Al4NiPtIr2 (space group P4mm), Ru_Ir center (8-fold site), 1 in 8 | DFT (LDA) (remark: doubtful: it includes the strain energy of another functional's geometry) | substitution energy E_sub 0.20 eV